rubidium vanadium fluoride Rb2VF6 (#139)
functional: DFT-PBE
E_form: -2.9 eV/atom